{"compound": "F-43m AlSb containing 5.4×10²⁰ cm⁻³ of Si_Sb defects (3.12% of Sb sites)", "system": "periodic array of neutral dopants, at the undoped r2SCAN+rVV10 lattice, no spin-orbit coupling", "method": "TASK on r2SCAN geometries", "remark": "not checked against measurements", "shift of the valence band edge on doping (aligned at the host's cores) [eV]": 0.076, "spectral weight kept by the valence band edge [%]": 99, "share of the valence band edge on Si [%]": 2.3, "shift of the conduction band edge on doping (aligned at the host's cores) [eV]": 0.038, "spectral weight kept by the conduction band edge [%]": 99, "share of the conduction band edge on Si [%]": 0.7}
{"compound": "heavily sodium-doped ZnTe (F-43m, 1.1×10²¹ dopant atoms/cm³ on 6.25% of the zinc sites)", "system": "periodic array of neutral dopants, at the undoped r2SCAN+rVV10 lattice, no spin-orbit coupling", "method": "LAK on r2SCAN geometries", "remark": "not checked against measurements", "shift of the valence band edge on doping (aligned at the host's cores) [eV]": 0.113, "spectral weight kept by the valence band edge [%]": 94, "share of the valence band edge on Na [%]": 0.2, "shift of the conduction band edge on doping (aligned at the host's cores) [eV]": 0.133, "spectral weight kept by the conduction band edge [%]": 87, "share of the conduction band edge on Na [%]": 0.1}
{"compound": "InGaZnO4 (R3m) with Pb on 6.25% of the Ga sites (7.7×10²⁰ cm⁻³)", "system": "crystal with Ga and Zn in separate layers, periodic array of neutral dopants, at the undoped r2SCAN lattice, no spin-orbit coupling", "method": "r²SCAN", "remark": "not checked against measurements; its carriers are neither clearly free nor bound", "shift of the valence band edge on doping (aligned at the host's cores) [eV]": 0.010, "spectral weight kept by the valence band edge [%]": 97, "share of the valence band edge on Pb [%]": 0.0, "spin splitting of the valence band edge (minority minus majority) [eV]": 0.008}
{"compound": "heavily antimony-doped ZnTe (F-43m, 1.1×10²¹ dopant atoms/cm³ on 6.25% of the tellurium sites)", "system": "periodic array of neutral dopants, at the undoped r2SCAN+rVV10 lattice, no spin-orbit coupling", "method": "LAK on r2SCAN geometries", "remark": "not checked against measurements", "shift of the valence band edge on doping (aligned at the host's cores) [eV]": 0.254, "spectral weight kept by the valence band edge [%]": 86, "share of the valence band edge on Sb [%]": 16, "shift of the conduction band edge on doping (aligned at the host's cores) [eV]": 0.120, "spectral weight kept by the conduction band edge [%]": 98, "share of the conduction band edge on Sb [%]": 2.7}